| compound | case | method | remark | integral reaction energy at this coverage, averaged from zero coverage [eV] |
|---|---|---|---|---|
| GaAs (110) surface, bare before adsorption, with 1.5 × 10¹⁴ F atoms/cm² adsorbed | reaction 1/2 F2(g) → F(surface), 1.35 nm² surface cell | RPBE//r²SCAN+rVV10 | r2SCAN+rVV10 missed its lab check on metals; a rebuilt layer, which a real surface needn't reach | -2.85 |
| initially bare diamond(100), with symmetric dimers (2×1), after adsorbing 4.0 Cl per nm² | reaction HCl(g) → Cl(surface) + 1/2 H2(g), 1.01 nm² cell | HSE06//r²SCAN+rVV10 | r2SCAN+rVV10 missed its lab check on metals; r2SCAN+rVV10's magnetism here may be an artefact | -1.07 |